Ti2SiPb [P-6m2] by LDA → E_f -0.2 eV per atom
CdPbPCl [P3m1] by rev-vdW-DF2 → E_f -0.2 eV per atom
In2BAlN4 [P3m1] by SevenNet-0 (machine-learned potential) → E_f -0.2 eV per atom
InBAsBi [R3m] by PBE → E_f 0.3 eV per atom
InB4P5 [Cm] by PBEsol → E_f -0.2 eV per atom
TaWS3Te [P3m1] by MACE-MPA-0 (machine-learned potential) (remark: doubtful: it includes the strain energy of another functional's geometry) → E_f -0.7 eV per atom
Na4LiF5 [R-3m] by BLYP (remark: doubtful: it includes the strain energy of another functional's geometry) → E_f -2.9 eV per atom
copper indium aluminum oxide Cu3In2AlO6 [P-3m1] by MACE-MPA-0 (machine-learned potential) → E_f -1.5 eV per atom
calcium magnesium titanium oxide CaMgTi2O6 [I-42m] by PBE (remark: doubtful: it includes the strain energy of another functional's geometry) → E_f -2.9 eV per atom
NiP2GeSe6 [C2] by vdW-DF-C09 → E_f -0.1 eV per atom
PbAl2SnO6 [R32] by TPSS (remark: doubtful: it includes the strain energy of another functional's geometry) → E_f -2.1 eV per atom
SbF3 [Fm-3m] by PBEsol → E_f -2.0 eV per atom [experiment: SbF3 (Ama2): formation enthalpy -916 kJ/mol (298 K)]
ordered In0.5Ga0.5P [P3m1] by PBEsol → E_f -0.3 eV per atom
calcium oxide CaO2 [I4/mmm] by r2SCAN → E_f -2.1 eV per atom [experiment: formation enthalpy -652.7 kJ/mol (298 K)]
Ge2Pb9C [P3m1] by PET-MAD-S 1.6 (machine-learned potential) → E_f 0.5 eV per atom
TiNbO4 [I41/a] by PBEsol → E_f -2.8 eV per atom
GeSi2C3 [P3m1] by LAK → E_f 0.1 eV per atom
stishovite (SiO2) [P42/mnm] by r2SCAN → E_f -2.9 eV per atom [experiment: formation enthalpy -874.4 kJ/mol (stishovite, 298 K)]
HfTa2C2Si [P3m1] by LDA (remark: doubtful: it includes the strain energy of another functional's geometry) → E_f -0.6 eV per atom
zirconium niobium hydride ZrNb2H4 [I41/a] by PBE+D2 (remark: doubtful: it includes the strain energy of another functional's geometry) → E_f -0.4 eV per atom
strontium calcium chromium oxide SrCaCr2O5 [Pmmm] by PBEsol (remark: not the ground state) → E_f -2.4 eV per atom
Rb2ScTa2O8 [P4/mmm] by r2SCAN (remark: doubtful: it includes the strain energy of another functional's geometry) → E_f -2.5 eV per atom
HfZr3AlN3 [P-6m2] by PBEsol → E_f -1.6 eV per atom
ordered Ba0.5Sr0.5HfS3 [P-6m2] by vdW-DF (remark: doubtful: it includes the strain energy of another functional's geometry) → E_f -2.0 eV per atom
layered perovskite Sr2Nb2O7 [Cmc21] by SCAN (remark: doubtful: it includes the strain energy of another functional's geometry) → E_f -3.3 eV per atom
InGaSeTe [Cm] by MACE-MPA-0 (machine-learned potential) → E_f -0.3 eV per atom
magnesium hafnium tin oxide Mg2HfSnO6 [P4/mmm] by r2SCAN (remark: doubtful: it includes the strain energy of another functional's geometry) → E_f -2.3 eV per atom
TiHfCSi [R3m] by TPSS (remark: doubtful: it includes the strain energy of another functional's geometry) → E_f -0.8 eV per atom
ordered Sn1.5Ge1.5N4 [R-3m] by PBE → E_f 0.3 eV per atom
W2MoGeSi5 [Cm] by PBEsol → E_f -0.4 eV per atom
lead mercury selenide PbHgSe2 [R-3m] by r2SCAN → E_f -0.4 eV per atom
tin molybdenum selenide SnMo3Se8 [Imm2] by PBE+D3(BJ) → E_f -0.4 eV per atom